First-principles data

| Formula | Symmetry | System | Functional | Remark | Result | lab value |
|---|---|---|---|---|---|---|
| ZnCu2GeTe4 | #39 | - | SevenNet-l3i5 (machine-learned potential) | - | bulk modulus 45 GPa | - |
| intermetallic Cu5AuSn2 | #38 | under biaxial strain of -2.25% in the (001) plane, other dimensions fixed | SevenNet-l3i5 (machine-learned potential) | - | total energy per atom referenced to zero strain 11.72 meV atom⁻¹; ⟨σ_∥⟩ (tension positive) -5.714 GPa | - |
| ordered Hf0.5Zr0.5RuN2 | #156 | - | LDA | - | density of states N(E) averaged over approximately E_F ± 0.2 eV 0.395 states/eV per atom | - |
| lead tin telluride (PbSnTe2) | #25 | - | MS2 | doubtful: the cells may differ in a second way, such as a distortion that only some of them made, so their differences needn't come from the stated change | calculated electronic band gap 0.19 eV | - |
| intermetallic Mo8Co | #139 | - | PBEsol | - | lowest zone-center optical phonon frequency (negative if imaginary) 123.8 cm^-1 | - |
| tantalum rhodium boride (TaRh3B) | #221 | keeping the HfRh3B lattice | HSE06 | - | calculated electronic band gap 0.00 eV | - |
| intermetallic Ti3Co3Al2 | #155 | keeping the Mo3Co3Al2 lattice | HSE06 | - | density of states N(E) averaged over approximately E_F ± 0.2 eV 0.525 states/eV per atom | - |
| 1T-TiS2 | P-3m1 | +3% shear strain between [1-100] and [11-20] | r2SCAN+D3(BJ) | - | calculated electronic band gap 0.00 eV | unstrained TiS2 (CdI2 type, P-3m1): band gap 0.3 eV (single crystal) |
| zirconium titanium aluminum arsenide (ZrTi5AlAs2) | #38 | - | PET-MAD-S 1.6 (machine-learned potential) | - | average volume per atom 17.1 Å³/atom | - |
| copper tin arsenide (CuSnAs) | #166 | - | r2SCAN+rVV10 | - | mass per unit volume 6.959 g/cm3; nearest-neighbor distance averaged over all atoms 2.512 angstrom; lattice constant a 4.015 angstrom; lattice parameter c 26.37 angstrom; mean bond length between the Cu site and its 7 nearest neighbours 2.574 angstrom | - |
| ScBr2I | #12 | under biaxial strain of -1.2% in the (001) plane | r2SCAN | - | CBM effective mass 1.36 mₑ | - |
| Hg2SnBi5 | Cm | - | PBEsol | - | mean bond length between the Sn site and its 8 nearest neighbours 3.289 angstrom | - |